## BaFe2O4 [P6322]
r²SCAN results
max. AM spin splitting: 0.04 eV
energy by which the lowest altermagnetic ordering is favored over its best non-AM competitor: 99.8 meV per magnetic atom

## LiAuI4 [No. 14]
HSE06 results
calculated E_g: 1.05 eV

## Ba4CrO5 [No. 63]
r²SCAN+U+rVV10 results
enthalpy of formation: -2.68 eV/atom

## Ir2ZrGa [No. 139]
PBE results
total magnetic moment per atom: 0.00 Bohr magnetons per atom

## Np3Os4Pt5 [No. 160]
PBE results
enthalpy of formation: -0.24 eV/atom

## Rb2Ac3AsS4 [No. 166]
HSE06 results
calculated smallest direct band-gap energy E_g,dir: 2.15 eV

## As2SeS2 [No. 14]
HSE06 results
calculated E_g: 2.47 eV
measured: As2SeS2 (amorphous): optical gap 2.1 eV

## Cs2TlSrBr5 [No. 36]
r²SCAN results
V/N: 42.4 A^3/atom